Calculated properties

We ran r2SCANh, of the electrons alone, at long wavelengths on SrBe(CN2)2 (I4/mcm) and found that its birefringence is 0.502 and its refractive index (RI) is 1.814. We ran r2SCAN+U, with HSE06's ε∞ on the aluminum chromium vanadium oxide AlCrV2O8 (C2/m) and found that its static dielectric constant is 8.9. When the indium tin tantalum oxide In2SnTa2O6 (C2/m) is calculated with r2SCAN+rVV10, the minimum plasma energy over polarizations is 0.40 eV, the median-to-maximum ratio of the plasma frequencies along the three principal axes is 0.98, the solar absorption efficiency of a flat surface is 37 %, the daylight transmittance at a film thickness of 10 nm is 74 %, the negative of the ratio of the real to the imaginary part of the permittivity at 633 nm is 1.94 and the spectral reflectance at 633 nm is 63 %. We ran DFT-PBEsol on the (10-11) surface plane of Ti-W-Re compound TiWRe2 (R-3m) and found that its E_surf is 3.69 J/m². When AgSi2As3 (Cmc21) is calculated with r2SCAN with the gap of HSE06, with independent particles, the film k at 365 nm is 2.13 and the n_film(365 nm) is 3.83. When Li2Sc2CO2 (R-3m) is calculated with DFT-r2SCAN, the modulus of rigidity is 106 GPa and the Young's modulus is 253 GPa. We ran r2SCAN+rVV10 on K2Nd3Te2Se2S (R3m) and found that its V/N is 31.1 A^3/atom. When KTP-type TlTiO(AsO4) is calculated with DFT-r2SCAN, the magnetic moment per atom is 0.00 Bohr magnetons per atom.